Calculated properties

With r²SCAN-D4/SMD//B3LYP-D4, we obtain for the reaction Ge(GeH$_3$)(OH)$_2$-GeH$_3$ + HF$_2$⁻ (Ge-Ge cleavage, aqueous, Ge cluster model) (adduct-free direct alternative to the lowest reaction path identified, at 1 M etchant with 3 more explicit waters) (remark: this method missed its lab check; ωB97M-V's barriers for Ge and SiGe are far above those from measured etch rates) a Gibbs free energy barrier at 25 °C (largest rise from the reactants or any preceding minimum) of 128.4 kJ/mol. With r²SCAN+rVV10, we obtain for the reaction Si-O + H2S → Si-SH + H-O of one molecule with one Si-O bond in SiO$_2$ glass (transition state for one 1.63 Å Si–O bond chosen for a low TS energy, attacked Si bonded to 4 O, leaving O bonded to 2 Si with a bond angle of 117°) (remark: a learned potential made the glass) an imaginary frequency (rest of the glass fixed) of 886 cm^-1, a separation between the Si under attack and the departing O of 1.84 Å, a distance between the attacked Si and the S of the molecule of 2.36 Å, a separation between the incoming molecule's S and the transferred H of 1.60 Å and an interatomic distance between the departing O and the migrating H of 1.23 Å. With r²SCAN+rVV10, we obtain for aminated monoclinic HfO2(001), with 3.8 bridging NH2 and 3.8 bridging OH per nm², after replacing 1.9 NH2 per nm² by Br (1.05 nm² surface cell) (remark: a rebuilt layer, which a real surface needn't reach; the starting surface has a lower form) a Bader charge state (average net charge) of newly added Br attached to 1 Hf of -0.69 e and a d(Br-Hf), mean for added Br bonded to 1 Hf of 2.646 Å. With transition-state theory on HSE06-D3(BJ)//r²SCAN+rVV10, we obtain for the reaction O-H* + HfCl4 → O-HfCl3* + HCl at a full inhibitor layer of aniline (bound by aniline + OH* → C6H6N* + H2O; 4.3 per nm²) on a-InGaZnO$_4$ with an OH site density of 6.9 sites/nm² (10 Pa gas pressure, 1.16 nm² cell) (remark: not checked against measurements; from a constrained structure, not a true saddle; one patch of a glass that a learned potential made; the slab has a lower form; the top may be a constrained point on the way into the layer; with estimated vibrations) a log10 of the site-normalized net reaction rate in s⁻¹ at 150 °C, with competing channels neglected of -13.2, a log10 of the site-normalized net reaction rate in s⁻¹ at 250 °C, with competing channels neglected of -11.1 and a log10 of the site-normalized net reaction rate in s⁻¹ at 350 °C, with competing channels neglected of -9.6. Calculations on polar orthorhombic (Pca2_1) ZrO$_2$, La on 6.25% of cation sites, Ce on 3.12% of cation sites, compensating O vacancies on 1.56% of O sites (fully relaxed, single Zr$_{29}$La$_2$CeO$_{63}$ SQS) with r²SCAN+rVV10 yield an effective coordination number of lanthanum of 6.7, a mean La bond length of 2.400 Å, an effective coordination number of zirconium of 6.6, a mean Zr bond length of 2.145 Å, an effective coordination number of cerium of 6.9 and a mean Ce bond length of 2.281 Å. Calculations on the reaction Al(N(CH3)2)2Cl* → Al(N(CH3)2)Cl* + N(CH3)2* on Al-terminated RuAl(100) with harmonic transition-state theory on r²SCAN+rVV10//rev-vdW-DF2 (remark: the same calculation in rev-vdW-DF2 missed its lab check on barriers) yield a log10 k$_f$(200 °C) in s⁻¹ of 1.7, a log10 k$_f$(300 °C) in s⁻¹ of 3.8, a log10 k$_f$(400 °C) in s⁻¹ of 5.3, a log10 of the reverse rate constant in s⁻¹ at 300 °C, per site at unit coverages of 11.8 and a reactive sticking coefficient at 300 °C (log10) of 0.0. Calculations on CCN adsorbed on the Ru(10$\bar{1}$5) surface with r²SCAN+rVV10//rev-vdW-DF2 (remark: the same calculation in rev-vdW-DF2 missed its lab check) yield a formation energy relative to CH$_4$(g), NH$_3$(g) and H$_2$(g) of 2.81 eV. With RPBE//rev-vdW-DF2, we obtain for the reaction Ti(NH3)(Cp)* → Ti(NH3)* + (Cp)* on N/Ti-terminated TiN(100) (remark: this method puts whole depositions too far uphill) a ΔE of reaction with adsorbates at infinite separation of 1.75 eV. Calculations on the gas-phase dissociative electron attachment e⁻ + PH2(SMe) → PH2 + SMe⁻ with PBE0-D3(BJ)//ωB97X-D3(BJ) (remark: not checked against measurements) yield a thermochemical threshold at 0 K of 1.00 eV. With PBEsol on rescaled r²SCAN geometries, we obtain for a freestanding 1.24-nm-thick (100)-oriented thin film of cobalt disilicide (CoSi$_2$) [Fm$\bar{3}$m] (thickness 9 atomic layers, two Si-terminated surfaces, plus an ordered top-side F adlayer, areal density 7.1 at./nm²) (remark: not checked against measurements) an E$_{ads}$ per F atom (vs. ½ F$_2$, negative = exothermic, ZPE excluded) of -4.17 eV. Calculations on HF on the fluorinated (0001) surface of wurtzite ZnO, bridging F density 5.6 nm⁻² (molecular adsorbate, areal density 0.92 nm⁻²) with rev-vdW-DF2//r²SCAN+rVV10 (remark: not checked against measurements; the slab has an unscreened polarization field; a bond of the surface opens) yield an E$_{ad}$ (negative values indicate attraction to the surface) of -0.88 eV. Calculations on the gas-phase ion-pair formation e⁻ + ZrCl2(NMe2) → ZrCl2⁺ + NMe2⁻ + e⁻ with ωB97M-V//ωB97X-D3(BJ) (remark: not checked against measurements) yield a thermochemical threshold at 0 K of 10.83 eV. Calculations on an ordered monolayer of the silanetriol C18H40O3Si (O-H* + R-Si(OH)3 → O-Si(OH)2R* + H2O, R = octadecyl) on hydroxylated α-Al$_2$O$_3$(0001) (15.3 bridging OH/nm²) (1-molecule cell, 5.11 molecules/nm²) with rev-vdW-DF2 (remark: not checked against measurements; the silanes aren't cross-linked) yield a ΔE$_{rxn}$ per molecule (vs uncoated surface + gas, negative if favourable) of -1.30 eV and a ΔE$_{rxn}$ per unit area (vs uncoated surface + gas, negative if exothermic) of -6.6 eV/nm². With DD-RSH-CAM, we obtain for a ruthenium atom occupying a cadmium lattice site in wurtzite cadmium selenide [P6$_3$mc] (remark: spin-orbit coupling matters here, and is left out; less sure for a partly filled d or f shell; a charge may not be stable) an ε(+/2+) − E$_v$ of 0.18 eV and an E$_c$ − ε(+/2+) of 1.92 eV. Calculations on MoF6 adsorbed on bare W(110) (coverage 0.88 per nm², intact) with r²SCAN+rVV10 (remark: partly dissociated, with a bond stretched by over 18%; at best metastable, as a reacted form is lower in r2SCAN+rVV10) yield a closest bonding distance of adsorbate F to surface W of 2.01 Å and a largest Mo-F bond length change, adsorbed minus free molecule of 0.447 Å. With B2GP-PLYP-D3(BJ)//ωB97X-D3(BJ), we obtain for the gas-phase dissociative electron attachment e⁻ + ZrCp(NMe2)3 → Zr(NMe2)3 + Cp⁻ (remark: not checked against measurements) a thermochemical threshold at 0 K of 2.48 eV.